Task: estimate the r²SCAN result for MgNiGa2Al11 in I4mm.
Answer: magnetic moment per atom 0.0 μB/atom

Task: estimate the r²SCANh result for TiTa2O4N2 in P-1.
Answer: magnetic moment per atom 0.0 μB/atom

Task: estimate the GGA-PBEsol result for Li2In3Ge3 in P63cm.
Answer: magnetic moment per atom 0.0 μB/atom

Q: What does r²SCAN+rVV10 give for VMoO5 in P4/n?
A: The magnetic moment per atom is 0.0 μB/atom.

Task: estimate the r²SCAN+rVV10 result for WC-type TaAs.
Answer: magnetic moment per atom 0.0 μB/atom

Task: estimate the r²SCAN result for K3Na2AlGe2S8 in P1.
Answer: magnetic moment per atom 0.0 μB/atom

Q: What does r²SCAN+rVV10 give for TlLaGa4I8 in I-4?
A: The magnetic moment per atom is 0.0 μB/atom.

Task: estimate the r²SCAN result for InGa5N4 in P3m1.
Answer: magnetic moment per atom 0.0 μB/atom

Task: estimate the r²SCAN result for CoGe2 in Cmce.
Answer: magnetic moment per atom 0.0 μB/atom

Task: estimate the HSE06+D3 result for SiS2F12 in Pnnm.
Answer: magnetic moment per atom 0.0 μB/atom

Q: What does r²SCAN give for CuBSe2 in P-4m2?
A: The magnetic moment per atom is 0.0 μB/atom.

Q: What does r²SCAN give for CaAg4Al8Si in P4mm?
A: The magnetic moment per atom is 0.0 μB/atom.

Task: estimate the r²SCAN+rVV10 result for PbSn2GeTe4 in Cm.
Answer: magnetic moment per atom 0.0 μB/atom

Q: What does r²SCAN give for Rb2K2CuCdSnAs in Pmma?
A: The magnetic moment per atom is 0.0 μB/atom.

Task: estimate the r²SCAN result for BeB2S4 in I-4.
Answer: magnetic moment per atom 0.0 μB/atom

Task: estimate the r²SCAN+rVV10 result for SiF in P-3m1.
Answer: magnetic moment per atom 0.0 μB/atom

Q: What does GGA-PBEsol give for DyScZn2Ga2 in P3m1 (remark: 4f moments left out)?
A: The magnetic moment per atom is 0.0 μB/atom.

Q: What does r²SCAN give for Fe3Co3Ni2 in P4mm?
A: The magnetic moment per atom is 1.9 μB/atom.

Q: What does r²SCAN give for Pt16Sn16S15 in P1?
A: The magnetic moment per atom is 0.0 μB/atom.

Task: estimate the GGA-PBEsol result for Cs2LiCu5Se6 in P42/nnm.
Answer: magnetic moment per atom 0.0 μB/atom

Task: estimate the r²SCAN result for LiInSn2P4 in I-4.
Answer: magnetic moment per atom 0.0 μB/atom

Q: What does r²SCAN+rVV10 give for Na3Li2CaNbNiAs4 in P1?
A: The magnetic moment per atom is 0.0 μB/atom.

Task: estimate the r²SCAN result for Zn2BeO3 in Cmc2_1.
Answer: magnetic moment per atom 0.0 μB/atom

Q: What does r²SCAN+rVV10 give for TeSeO4 in Pbam?
A: The magnetic moment per atom is 0.0 μB/atom.

Task: estimate the r²SCAN+rVV10 result for SrZn2Sb2 in Pnma.
Answer: magnetic moment per atom 0.0 μB/atom

Task: estimate the HSE result for ordered Zr0.5Ti0.5O2 in P2_12_12.
Answer: magnetic moment per atom 0.0 μB/atom

Task: estimate the r²SCAN result for RhIrAl6 in P-6m2.
Answer: magnetic moment per atom 0.0 μB/atom

Task: estimate the r²SCAN+D4 result for Li13I17 in C2.
Answer: magnetic moment per atom 0.0 μB/atom

Task: estimate the r²SCAN result for hexagonal delafossite CuScO2.
Answer: magnetic moment per atom 0.0 μB/atom

Q: What does r²SCAN give for Sc6Fe16Ga7Sb in I4/mmm?
A: The magnetic moment per atom is 0.0 μB/atom.

Task: estimate the r²SCAN+U result for Mo2O3 in Pbcn.
Answer: magnetic moment per atom 0.0 μB/atom

Task: estimate the r²SCAN+rVV10 result for GeSb2Te4 in R3m.
Answer: magnetic moment per atom 0.0 μB/atom